compound & symmetry & case & theory & remark & result \\
\hline
cubic RuSi & #221 & vacancy-mediated migration of La, substitutional on the Si site, paired with a Si vacancy, chemical potentials limited by the elemental phases or spontaneous vacancy formation, competing compounds neglected & RPBE on r2SCAN geometries & the same calculation in r2SCAN missed its lab check; diffusion in real samples may be far faster & activation energy of diffusion with equilibrium vacancies, Ru-rich 1.29 eV; activation energy of diffusion with equilibrium vacancies, Si-rich 1.76 eV \\
cubic Al3Sc & #221 & free-standing (110) slab, 1.3 nm thick,, 9 atomic layers, Al-terminated on both sides, ordered F adlayer of 4.2 atoms/nm² on the top surface, T = 300 K, transport along [001] & PBEsol on rescaled r2SCAN geometries & not checked against measurements & Sharvin conductance per unit width with E_F shifted by -0.2 eV 9.49 G₀/nm; Sharvin conductance per unit width with E_F shifted by -0.1 eV 10.2 G₀/nm; Sharvin conductance per unit width with E_F shifted by +0.1 eV 8.75 G₀/nm; Sharvin conductance per unit width with E_F shifted by +0.2 eV 8.26 G₀/nm \\
clean a-Al2O3 slab & - & surface O atom (bonded to 4 Al; 2.6 Å below the adsorbate-free surface's top heavy atom; one of 2 alike) beside reacted GaMe3 (split into C2H6Ga (on O) and CH3 (on Al)), surface concentration Γ = 0.90 nm⁻² & HSE06 ΔSCF on r2SCAN+rVV10 geometries & its lab check passed, but had no case like this; one small patch, and a learned potential made the glass; other products may be lower & E_B(O 1s) (adsorbate-free surface E_vac = 0, calibrated to one experimental line) 537.08 eV; E_B(O 1s) − E_B(substrate O 1s) 0.25 eV \\
Si & - & substitutional Sb dopant next to a substitutional Au dopant, charge 0, spin 1, about C3v symmetry, nucleus: Sb with 3 Si at 2.52 to 2.53 Å and 1 Au at 2.62 Å, part of the defect, 2.62 Å from the atom with the most spin & HSE06 & the ground state is unsure & ¹²¹Sb nuclear quadrupole coupling constant 280 MHz; asymmetry parameter η 0.00; ∫(ρ↑ − ρ↓) dV over the atom's Voronoi cell 0.011 electrons; spin-up minus spin-down s occupation in the atom's PAW sphere -0.004 electrons; p-projected spin magnetization within the atom's PAW sphere -0.006 electrons; d-orbital spin population in the atom's PAW sphere 0.009 electrons \\
As on Mo's site in free-standing monolayer 2H-MoS2 & - & - & r2SCAN+rVV10 + spin-orbit coupling & such values missed their lab check & (−2/−1) thermodynamic transition level above the valence band edge 2.39 eV; (−2/−1) thermodynamic transition level below the conduction band edge -0.66 eV; (-1/-2) transition level referenced to vacuum -3.73 eV \\
a-InGaZnO4 & - & In atom (bonded to 5 O; 2.64 Å from the defect) at an O vacancy holding two H (charge 0; as one H on metal and a hydroxyl; the missing O was bonded to 3 In; nearest metals In at 2.0 Å, In at 2.2 Å, In at 2.3 Å, Zn at 3.0 Å and In at 3.2 Å) & HSE06 on r2SCAN geometries & such values missed their lab check, which had only other elements; a learned potential made the glass; includes a lasting rearrangement of the glass & nuclear quadrupole interaction constant C_Q(¹¹⁵In) -217 MHz \\
cubic ordered In0.25Al0.75As & #215 & Mo-for-In substitution, ordered alloy & HSE06 & - & emission bandwidth at room temperature for electron capture by a center of charge +1 0.25 eV \\
In0.5Ga0.5As(110) at zero adsorbate coverage & - & etch step (*As)(*Cl)GaCl2 → the surface without it + GaCl3(g) (GaCl3 leaving; once the site has reacted with 3 Cl2), A = 1.46 nm² per surface cell & HSE06-D3(BJ)//r2SCAN+rVV10 & not checked against measurements; no saddle was found; the alloy is an ordered stand-in & activation barrier 1.35 eV \\
a Ga dangling bond (backed by two As and one O) with Si in place of the Ga near the interface of Al2O3 on Ga-terminated GaAs(001) & - & 0.5 Å into the GaAs from interface 2, the lower cation-terminated (001) face of GaAs against Al2O3 & HSE06 & one site in one model; shallow levels aren't counted & equilibrium trap charge state with the Fermi level at E_v of GaAs 1 e; thermodynamically stable charge state at E_F = E_CBM in GaAs 0.00 e \\
the reaction Si2H6* → SiH3SiH2* + H* on Co/Si-terminated CoSi(100) precovered with 4.3 PF3 per nm² & - & 1.17 nm² cell & RPBE//rev-vdW-DF2 & - & E_TS − E_IS, with the adsorbed reactant as initial state 0.27 eV; E_TS − E(separately adsorbed products) 0.00 eV; transition-state energy relative to the gas-phase reactant 0.30 eV; transition-state energy relative to that on the clean surface, both referenced to the gas phase 1.39 eV \\
amorphous phase of In-Ga-Zn-O with 2:1:3 cation stoichiometry & - & Zn atom (bonded to 4 O; 3.66 Å from the defect) at an O vacancy (charge +2; the missing O was bonded to 1 In, 1 Ga and 2 Zn; nearest metals Zn at 2.1 Å, Zn at 2.3 Å, In at 2.4 Å, Ga at 2.4 Å and Zn at 3.3 Å) & LAK on r2SCAN geometries & such values missed their lab check; a learned potential made the glass & C_Q(⁶⁷Zn) 16.4 MHz \\
amorphous phase of In-Ga-Zn-O with 2:3:1 cation stoichiometry & - & In atom (with a share of the trapped electrons; neighbours O at 2.18, 2.18 and 2.45 Å; nearest metal Zn at 2.77 Å; 3.02 Å from the defect) at interstitial H (charge -1; as a hydroxyl; nearest metals Zn at 2.3 Å, Ga at 2.5 Å, In at 2.7 Å, In at 3.0 Å and Ga at 3.1 Å) & r2SCAN & a learned potential made the glass; it may ionize in a larger cell; metals trap two of the electrons, and in HSE06 such forms are almost never as stable as charge +1; includes a lasting rearrangement of the glass & number of s electrons gained within the atom's sphere on introducing the defect 0.31 \\
InN(0001) surface with hydrogen adatoms & - & reaction N2H4(g) + H* → N2H3* + H2(g) (exchange with a surface group; the molecule's H atom bonds to the surface group's H atom, and the rest of the molecule stays on the surface) at a surface In atom, H-covered to 0.75 monolayer, 1.30 nm² periodic surface cell & ωB97M-V//r2SCAN+rVV10 & not checked against measurements; other bonds change too & adsorption energy prior to reaction, negative for binding -2.00 eV; ΔE_rxn from the separated reactants to the separated products -1.00 eV; ΔE_rxn from the separated reactants to the adsorbed products, prior to desorption -1.10 eV; E_des of the gaseous product 0.10 eV \\
orthorhombic (Pca2_1) Hf0.5Zr0.5O2(001) ferroelectric capacitor with Ti-terminated TiN(111) electrodes at zero bias & - & 8 cation planes thick, ordered alloy, rock-salt TiN strained to fit the film, abrupt single-domain model, polarization counted from cubic fluorite, with Y in place of all the outermost cations and 1/2 O removed for each outermost cation at its top interface, polarized toward the top interface & spin-polarized r2SCAN+rVV10 on geometries relaxed without spin & the same calculation in HSE06 missed its lab check & electron barrier Φ_e at the interface with negative bound polarization charge 0.78 eV; n-type Schottky barrier with polarisation pointing towards the interface 0.53 eV; hole barrier height for polarization directed away from the interface 3.81 eV; hole barrier Φ_h at the interface with positive bound polarization charge 4.06 eV \\
pristine Cu(111) & - & C atom (bonded to 3 H and Si; one of 3 alike) of intact adsorbed trimethyl(pyrrolidino)silane, surface concentration Γ = 0.67 nm⁻² & r2SCAN on r2SCAN+rVV10 geometries & - & net Bader charge of the carbon atom in the ground state -0.77 e; Bader charge on core-ionised C, counting the hole's positive charge -1.43 e; number of electrons gained by the adsorbate on core-hole formation from Bader analysis, which overestimates the charge transfer 0.30; difference between the highest and lowest initial-state C 1s shifts of like atoms 0.11 eV \\
hexagonal La2O3 & #164 & Zr-for-La substitution next to a F-for-O substitution, charge -1, spin 1/2, on the O site with 6 La at a mean 2.73 Å, about C1 symmetry, nucleus: La with 7 O at 2.31 to 2.74 Å, 3.85 Å from the atom with the most spin & DD-PBE0 on HSE06 geometries & the cell is far too small for this state & ∫(ρ↑ − ρ↓) dV over the atom's Voronoi cell 0.004 electrons \\